- tetragonal ZrAsSe (P4/nmm, #129): r2SCAN+rVV10 volume per atom 19.6 Å³/atom
- Sc5Si4 (Pnma): r2SCAN density 3.28 g cm⁻³, E_hull (compound itself excluded from the hull) 21 meV atom⁻¹, energy of cohesion 5.13 eV per atom, N(EF) 0.75 per eV per atom
- tetragonal AgMg31O32 (P4/mmm, #123): r2SCAN0 (remark: the magnetic order is undecided) largest atomic magnetic moment 0.54 μB, volume magnetization μ0M 0.02 T
- tetragonal URu2Pt (P4/mmm, #123): r2SCAN heat of formation -0.54 eV per atom
- antiperovskite MgCo3C: r2SCAN heat of formation 0.05 eV per atom
- orthorhombic Cu6ZnGe (Pmm2, #25): r2SCAN density 8.90 g cm⁻³, E_hull (compound itself excluded from the hull) 10 meV atom⁻¹, energy of cohesion 3.62 eV per atom, N(EF) 0.29 per eV per atom
- AuBi2 (Pa-3), neutral Bi vacancy, Bi-rich: r2SCAN formation energy 1.01 eV
- monoclinic Sb3AsTe6 (P2_1/m, #11): HSE06+D3 net magnetic moment μ 0.00 μB per atom
- Hf4C3 (C2/m), (001) surface: r2SCAN (remark: on (001), next to Hf) r2SCAN E_act for H2O_ads dissociation 0.05 eV, energy of the H2O dissociation transition state with the r2SCAN functional -1.029 eV
- monoclinic Ag8In8OTe15 (C2, #5): r2SCAN rigidity modulus 13 GPa, Young modulus 36 GPa
- trigonal CaAg2Se2 (P-3m1, #164): G₀W₀@r2SCAN calculated G0W0 band gap 1.67 eV
- triclinic Bi3Ta12WO36 (P1, #1): r2SCAN (remark: the magnetic order is undecided) largest atomic magnetic moment 1.29 μB, volume magnetization μ0M 0.05 T, min(E_non-FM) − EFM 0.0 meV per magnetic atom
- scheelite-type ZrGeO4: r2SCAN+rVV10 calculated energy band gap 4.57 eV
- orthorhombic La3Cu4Ge4 (Immm, #71): r2SCAN bulk modulus B0 91 GPa
- (130) orthorhombic Ti4CuN2 surface (Cmcm, #63): the study of adsorption in HSE06 (starting from r2SCAN+rVV10's structures) H adsorption energy (HSE06) -1.32 eV
- RhSbS (P213): a search for surface states (r2SCAN) calculated extent of unoccupied surface states into the band gap 0.31 eV, calculated intrusion of filled surface bands into the bulk gap 0.33 eV, calculated combined extension of occupied and unoccupied surface states into the gap 0.64 eV